With r2SCAN+rVV10, we obtain for Ag3SCl in R3 an average volume per atom of 21 Å3/atom.
With r2SCAN+rVV10, we obtain for KTlCl2 in P4/mmm a formation energy per atom of -1.7 eV per atom.
With r2SCAN+rVV10, we obtain for SbSiTe3 in R-3 a net magnetic moment μ of 0.0 μB/atom.
With r2SCAN+rVV10, we obtain for BaBe2V2O8 in P-1 a net magnetic moment μ of 0.0 μB/atom.
With DFT (r2SCAN), we obtain for CaVO2 in Fd-3m a density of 4.45 g/cm^3, a formation energy with respect to competing phases of 32 meV/atom and a cohesion energy of 5.82 eV per atom.
With hybrid DFT (HSE06), we obtain for AuF2 in C2/m a net magnetic moment μ of 0.0 μB/atom.
With r2SCAN+rVV10, we obtain for NaCrP2S6 in C2/c a density of 2.51 g/cm^3, a formation energy with respect to competing phases of 34 meV/atom and a cohesion energy of 3.73 eV per atom.
Calculations on AcFeTh2O6 in R-3m with r2SCAN+U yield an average volume per atom of 17 Å3/atom.
Calculations on CoZnGa2 in P42/mnm with DFT (PBE) yield a density of 6.98 g/cm^3, a formation energy with respect to competing phases of -17 meV/atom, a cohesion energy of 3.08 eV per atom and a DOS at EF of 0.27 per eV per atom.
With r2SCAN+rVV10, we obtain for Tl2SeO3 in C2/m an incompressibility of 20 GPa.
With DFT (r2SCAN), we obtain for Ba2EuNbO6 in C2/m a density of 6.61 g/cm^3, a formation energy with respect to competing phases of -43 meV/atom and a cohesion energy of 6.16 eV per atom. In experiments on Ba2EuNbO6 (Fm-3m), the density is 6.75 g/cm³.
Calculations on K3NaMo2O8 in P-3m1 with hybrid DFT (HSE06) yield a calculated smallest direct gap of 6.08 eV.
With r2SCAN+rVV10, we obtain for KCu3S3 in Fmmm a formation energy per atom of -0.5 eV per atom.
With r2SCAN+U, we obtain for Mn2MoCl6 in Pnnm a density of 3.21 g/cm^3 and a formation energy with respect to competing phases of 89 meV/atom.
Calculations on LiScCu2Sb2 in P-3m1 with hybrid DFT (HSE06) yield a calculated electronic band gap of 0.0 eV.
Calculations on LiGaSe2 in Pna21 with DFT (r2SCAN) yield an incompressibility of 39 GPa.
Calculations on Lu3Ni3Ga8 in Immm with DFT (r2SCAN) yield an average volume per atom of 16 Å3/atom.
With r2SCAN+rVV10, we obtain for PbPtSe in Pca2_1 a modulus of rigidity (G) of 50 GPa and a modulus of elasticity of 131 GPa.
With r2SCAN+rVV10, we obtain for RbAuSe in Cmcm an incompressibility of 19 GPa.
Calculations on LaMoN3 in P4mm with r2SCAN+D4 yield an average volume per atom of 13 Å3/atom.
Calculations on CaTiN2 in Pmmn with r2SCAN+rVV10 yield an incompressibility of 134 GPa.
Calculations on Ce2ScSi2 in P4/mbm with DFT (PBE) yield a formation energy per atom of -0.6 eV per atom.
With DFT (r2SCAN), we obtain for Cu2Co3O8 in C2/m a net magnetic moment μ of 0.4 μB/atom.
With DFT (r2SCAN), we obtain for LaAuO2 in Pbcm a density of 8.28 g/cm^3, a formation energy with respect to competing phases of 126 meV/atom and a cohesion energy of 5.56 eV per atom.